Simulation summary

PBEsol+DMFT predicts that RuAl2 in Fddd (-1% biaxial strain in the (100) plane) has a largest persistent d-electron local moment in the paramagnet of 0.000 Bohr magnetons and a largest instantaneous d-shell magnetic moment of 1.397 Bohr magnetons. PBEsol+DMFT gives Mn2CoIn in F-43m (-1% biaxial strain parallel to (111)) (remark: not the ground state) a largest persistent d-electron local moment in the paramagnet of 3.555 Bohr magnetons and a largest instantaneous d-shell magnetic moment of 3.713 Bohr magnetons. PBEsol+DMFT predicts that La4RuIr in Cmmm has a largest persistent d-electron local moment in the paramagnet of 0.029 Bohr magnetons, a largest instantaneous d-shell magnetic moment of 1.447 Bohr magnetons and a quasiparticle mass enhancement 1/Z of 1.010. PBEsol+DMFT gives Ti3W2Si2C7 in R3m a largest persistent d-electron local moment in the paramagnet of 0.000 Bohr magnetons, a largest instantaneous d-shell magnetic moment of 1.477 Bohr magnetons and a quasiparticle mass enhancement 1/Z of 1.014. PBEsol+DMFT gives LuCoSi in P4/nmm a largest persistent d-electron local moment in the paramagnet of 0.160 Bohr magnetons, a largest instantaneous d-shell magnetic moment of 1.387 Bohr magnetons and a quasiparticle mass enhancement 1/Z of 1.148. PBEsol+DMFT predicts that TaRu2Cu in Fm-3m has a largest persistent d-electron local moment in the paramagnet of 0.147 Bohr magnetons, a largest instantaneous d-shell magnetic moment of 1.492 Bohr magnetons and a quasiparticle mass enhancement 1/Z of 1.131. PBEsol+DMFT gives rock salt TiN in Fm-3m (-2% biaxial strain parallel to (111)) a largest persistent d-electron local moment in the paramagnet of 0.054 Bohr magnetons, a largest instantaneous d-shell magnetic moment of 1.427 Bohr magnetons and a quasiparticle mass enhancement 1/Z of 1.179. PBEsol+DMFT gives WMo3 in Cmmm a largest persistent d-electron local moment in the paramagnet of 0.061 Bohr magnetons, a largest instantaneous d-shell magnetic moment of 1.750 Bohr magnetons and a quasiparticle mass enhancement 1/Z of 1.077. PBEsol+DMFT predicts that B2 TiRu in Pm-3m (-3% uniaxial strain along [111]) has a largest persistent d-electron local moment in the paramagnet of 0.064 Bohr magnetons, a largest instantaneous d-shell magnetic moment of 1.557 Bohr magnetons and a quasiparticle mass enhancement 1/Z of 1.114. PBEsol+DMFT predicts that Ti2ZnGa3 in R-3m has a largest persistent d-electron local moment in the paramagnet of 0.241 Bohr magnetons, a largest instantaneous d-shell magnetic moment of 1.671 Bohr magnetons and a quasiparticle mass enhancement 1/Z of 1.238. PBEsol+DMFT gives TaZrMo4 in F-43m (same cell size and shape as HfZrMo4) a largest persistent d-electron local moment in the paramagnet of 0.000 Bohr magnetons, a largest instantaneous d-shell magnetic moment of 1.768 Bohr magnetons and a quasiparticle mass enhancement 1/Z of 1.074. PBEsol+DMFT predicts that NaMoGa2F6 in Fm-3m has a largest persistent d-electron local moment in the paramagnet of 2.846 Bohr magnetons and a largest instantaneous d-shell magnetic moment of 2.947 Bohr magnetons. PBEsol+DMFT gives Ir2MnGa in P4/mmm (same cell size and shape as Ir2ZnGa) a largest persistent d-electron local moment in the paramagnet of 3.721 Bohr magnetons and a largest instantaneous d-shell magnetic moment of 3.863 Bohr magnetons. PBEsol+DMFT predicts that Pd3Se2 in R32 has a largest persistent d-electron local moment in the paramagnet of 0.030 Bohr magnetons, a largest instantaneous d-shell magnetic moment of 0.828 Bohr magnetons and a quasiparticle mass enhancement 1/Z of 1.084. PBEsol+DMFT gives MgMnCo2 in P4/mmm (-2.25% biaxial strain in the (001) plane, other dimensions held) a largest persistent d-electron local moment in the paramagnet of 2.618 Bohr magnetons and a largest instantaneous d-shell magnetic moment of 3.026 Bohr magnetons. PBEsol+DMFT gives NiSc2O in R3m a largest persistent d-electron local moment in the paramagnet of 0.072 Bohr magnetons, a largest instantaneous d-shell magnetic moment of 1.018 Bohr magnetons and a quasiparticle mass enhancement 1/Z of 1.112. PBEsol+DMFT gives V3Ir in Fm-3m a largest persistent d-electron local moment in the paramagnet of 0.165 Bohr magnetons, a largest instantaneous d-shell magnetic moment of 1.855 Bohr magnetons and a quasiparticle mass enhancement 1/Z of 1.227. PBEsol+DMFT gives WRu3Al2 in P4/mmm a largest persistent d-electron local moment in the paramagnet of 0.062 Bohr magnetons, a largest instantaneous d-shell magnetic moment of 1.480 Bohr magnetons and a quasiparticle mass enhancement 1/Z of 1.087. PBEsol+DMFT predicts that V4N2AsSb in P-6m2 has a largest persistent d-electron local moment in the paramagnet of 0.365 Bohr magnetons, a largest instantaneous d-shell magnetic moment of 1.867 Bohr magnetons and a quasiparticle mass enhancement 1/Z of 1.410. PBEsol+DMFT gives TiIrRhPt in Pmmm a largest persistent d-electron local moment in the paramagnet of 0.066 Bohr magnetons, a largest instantaneous d-shell magnetic moment of 1.564 Bohr magnetons and a quasiparticle mass enhancement 1/Z of 1.066. PBEsol+DMFT predicts that MnPt in Pmma (remark: not the ground state) has a largest persistent d-electron local moment in the paramagnet of 3.914 Bohr magnetons and a largest instantaneous d-shell magnetic moment of 4.019 Bohr magnetons. PBEsol+DMFT gives Rh2PtCoAl4 in R-3m a largest persistent d-electron local moment in the paramagnet of 0.629 Bohr magnetons, a largest instantaneous d-shell magnetic moment of 1.422 Bohr magnetons and a quasiparticle mass enhancement 1/Z of 1.685. PBEsol+DMFT predicts that Fe2IrAl3 in P4/mmm has a largest persistent d-electron local moment in the paramagnet of 0.495 Bohr magnetons, a largest instantaneous d-shell magnetic moment of 1.686 Bohr magnetons and a quasiparticle mass enhancement 1/Z of 1.607. PBEsol+DMFT predicts that V2Fe in P-3m1 has a largest persistent d-electron local moment in the paramagnet of 0.214 Bohr magnetons, a largest instantaneous d-shell magnetic moment of 1.871 Bohr magnetons and a quasiparticle mass enhancement 1/Z of 1.295. PBEsol+DMFT predicts that Ta2V3CN4 in P3m1 has a largest persistent d-electron local moment in the paramagnet of 0.201 Bohr magnetons, a largest instantaneous d-shell magnetic moment of 1.726 Bohr magnetons and a quasiparticle mass enhancement 1/Z of 1.252. PBEsol+DMFT predicts that TiPt2S3Se3 in Cm (-1.5% biaxial strain parallel to (001)) has a largest persistent d-electron local moment in the paramagnet of 0.039 Bohr magnetons and a largest instantaneous d-shell magnetic moment of 1.478 Bohr magnetons. PBEsol+DMFT predicts that KLaTi2O6 in C2/m (+1% strain applied along the [010] axis) has a largest persistent d-electron local moment in the paramagnet of 0.000 Bohr magnetons and a largest instantaneous d-shell magnetic moment of 1.202 Bohr magnetons. PBEsol+DMFT predicts that VCu3 in I4/mmm (same cell size and shape as VNi3) has a largest persistent d-electron local moment in the paramagnet of 2.234 Bohr magnetons and a largest instantaneous d-shell magnetic moment of 2.778 Bohr magnetons. PBEsol+DMFT predicts that TiAsPS6 in R3 has a largest persistent d-electron local moment in the paramagnet of 0.004 Bohr magnetons and a largest instantaneous d-shell magnetic moment of 1.438 Bohr magnetons. PBEsol+DMFT predicts that HfTi2 in P-62m has a largest persistent d-electron local moment in the paramagnet of 0.158 Bohr magnetons, a largest instantaneous d-shell magnetic moment of 1.662 Bohr magnetons and a quasiparticle mass enhancement 1/Z of 1.168. PBEsol+DMFT gives columbite MgNb2O6 a largest persistent d-electron local moment in the paramagnet of 0.041 Bohr magnetons and a largest instantaneous d-shell magnetic moment of 1.356 Bohr magnetons. PBEsol+DMFT gives Ti in Ibam a largest persistent d-electron local moment in the paramagnet of 0.155 Bohr magnetons, a largest instantaneous d-shell magnetic moment of 1.684 Bohr magnetons and a quasiparticle mass enhancement 1/Z of 1.207.